Simulation summary

formula; system; method; remark; result
α-cristobalite SiO2(101) surface with a single-silanol density of 4.9 nm⁻²; "reaction O-Hf(C5H5)(NMe2)2* + iPrOH → O-Hf(C5H5)(NMe2)(OiPr)* + HNMe2 (co-reactant's ligand exchange; following O-H* + HfCp(NMe2)3 → O-Hf(C5H5)(NMe2)2* + HNMe2; the grafted Hf is bonded to one O of the surface), 1.63 nm² cell"; transition-state theory on HSE06-D3(BJ)//r2SCAN+rVV10; "r2SCAN+rVV10 missed its lab check on barriers; a higher saddle may lie on the way; a lower path may exist"; "log10 of the rate constant in s⁻¹ from the adsorbed state at 100 °C 0.9; log10 of the rate constant in s⁻¹ from the adsorbed state at 200 °C 3.5; log10 of the rate constant in s⁻¹ from the adsorbed state at 300 °C 5.1; log10 of the rate constant in s⁻¹ from the adsorbed state at 400 °C 6.3"
SiCl3OCH(CH2N(CH3)2)(CH3) adsorbed on Si-terminated NiSi2(111); -; rev-vdW-DF2; this method missed its lab check on binding energies; "free energy of adsorption with harmonic vibrational contributions at 200 °C and 10 Pa 0.37 eV; free energy of adsorption with harmonic vibrational contributions at 300 °C and 10 Pa 0.67 eV; free energy of adsorption with harmonic vibrational contributions at 400 °C and 10 Pa 0.96 eV"
anatase TiO2; (001) film at +0.5% biaxial strain, space group I41/amd, the ideal anatase cell's axes a ≤ b; DFT (PBEsol); the same calculation in PBEsol on the r2SCAN+rVV10 structure missed its lab check; "high-frequency dielectric constant along a 6.87; high-frequency dielectric constant along b 6.87; high-frequency dielectric constant along c 6.31"
amorphous-phase Al3O3N; reaction Al-O + H2O → Al-OH + H-O of one molecule with one Al-O bond, at one 1.79 Å bond picked as typical, with the attacked Al bonded to 2 O and 2 N, and the leaving O to 3 Al at angles of 89° and 131° to the bond, with the molecule beside it, before it reacts; r2SCAN+rVV10; "a learned potential made the glass; other bonds change too"; "distance between the attacked Al and the leaving O 1.79 Å; r(Al_attacked–O_molecule) 2.76 Å; internuclear distance r from the transferred H to the O of the attacking molecule 1.02 Å; distance d(O–H) between the leaving and transferred atoms 2.83 Å"